When La12Cu5AlSi3Se9S19 [P1] is calculated with HSE06, the calculated band gap Eg is 2.5 eV. We ran r2SCAN+U on MnGa3O6 [C2/c] and found that its cell volume per atom is 11 Å³ per atom. When BaCaB4C4 [P4/nbm] is calculated with diffusion Monte Carlo on cohesion (with LDA's fixed nodes, against r2SCAN), the DMC correction to the cohesive energy is -0.06 eV per atom. We ran r2SCAN+rVV10 on the (100) surface of Cs2Ba3Bi4 [Pnma] and found that its surface energy σ is 0.5 J m-2. We ran r2SCAN+rVV10 on CuMnP2Zn [#10] and found that its largest site-resolved magnetic moment is 4.04 μ_B, its spontaneous magnetization is 0.63 T, its modulus of the electron spin polarization P(EF) is 69 % and its magnetic energy difference ΔE = E_other − EFM (lowest-energy other order) is 41 meV per magnetic atom. We ran r2SCAN on CoRu [#51] and found that its calculated density is 10.95 g/cc, its energy relative to the most stable decomposition products is 183 meV/atom, its cohesion energy is 5.33 eV per atom and its DOS at the Fermi level is 0.98 per eV per atom. When TiIrF5 [P4/mmm] is calculated with r2SCAN+U, the cell volume per atom is 16 Å³ per atom. When Cs4Ag2VPS8 [P1] is calculated with r2SCAN, the calculated band gap Eg is 1.4 eV. When CaCu5-type LaCo5 [P6/mmm] (double counting: fixed, kelvin: 600) is calculated with PBEsol+DMFT at 600 K with a fixed double counting, the share of the density of states projected onto magnetic ions at the poorer gap edge in dynamical mean-field theory (0 if there is no gap or a wide band sets it) is 0.00 % and the mean persistent Co moment (DMFT) is 0.80 μ_B. We ran r2SCAN on Li7Nb2O9 [#2] and found that its cell volume per atom is 9 Å³ per atom. When the Au3BiLa3Pt2 (11-21) surface [#189] (a different cut) is calculated with PBEsol, the surface energy σ is 0.9 J m-2. When antimony monoiodide [#11] (spin-restricted) is calculated with r2SCAN+rVV10, the E_form is -0.2 eV per atom. When Mg3NbO5 [#12] is calculated with r2SCAN, the cell volume per atom is 11 Å³ per atom. We ran r2SCANh on Be2C2Mo [#194] and found that its cell volume per atom is 8 Å³ per atom. When Mn2Pd [Cmmm] is calculated with r2SCAN, the cell volume per atom is 15 Å³ per atom. We ran r2SCAN on the Ag2LiO4V (100) surface [#31] and found that its surface energy σ is 0.5 J m-2.